## Sc-Cu-Ga compound Sc3Cu2Ga9 (Immm), Y substitutional on Sc (next to 12 Ga), 16.7% Y
HSE results
mean density of states in a window of roughly ±0.4 eV centred on E_F: 0.289 states/eV per atom

## Sc-W-Cr compound ScWCr4 (F-43m), neutral Cr vacancy, 24-atom cell
r2SCAN-L results
mean density of states in a window of roughly ±0.4 eV centred on E_F: 0.847 states/eV per atom

## La-Pt-Al-Sn compound La7Pt28Al19Sn2 (P1), far pair
optB88-vdW results
mean density of states in a window of roughly ±0.4 eV centred on E_F: 0.310 states/eV per atom

## Zr3Ti3Ge2P (P-62m), W substitutional on Ti, 1 in 9
HSE results
mean density of states in a window of roughly ±0.4 eV centred on E_F: 0.350 states/eV per atom

## W (Im-3m)
GGA-PBEsol results
remark: doubtful
mean density of states in a window of roughly ±0.4 eV centred on E_F: 0.580 states/eV per atom

## cadmium tin sulfide CdSnS2 (P4/mmm), neutral Sn vacancy, 32-atom cell
rVV10 results
mean density of states in a window of roughly ±0.4 eV centred on E_F: 0.236 states/eV per atom

## W-Mo-Al compound W3Mo3Al2 (Pmm2), In substitutional on Al (site 1 of 2), 1 in 8
rev-vdW-DF2 results
mean density of states in a window of roughly ±0.4 eV centred on E_F: 0.427 states/eV per atom

## Sr-Pt-Zn compound Sr3Pt4Zn4 (C2/m)
HSE results
mean density of states in a window of roughly ±0.4 eV centred on E_F: 0.281 states/eV per atom

## Zr4SnPN2 (P-6m2)
LDA results
mean density of states in a window of roughly ±0.4 eV centred on E_F: 0.388 states/eV per atom

## Mg-Pd-Bi compound Mg2PdBi (P4/mmm), neutral Pd antisite on the Bi site, 32-atom cell
GGA-PBEsol results
mean density of states in a window of roughly ±0.4 eV centred on E_F: 0.353 states/eV per atom

## V-Ir-Al compound VIr2Al8 (Immm)
LDA results
mean density of states in a window of roughly ±0.4 eV centred on E_F: 0.237 states/eV per atom

## L12 TiCo3 (Pm-3m), Mg substituting for Ti, 1 in 8
GGA-PBEsol results
mean density of states in a window of roughly ±0.4 eV centred on E_F: 1.253 states/eV per atom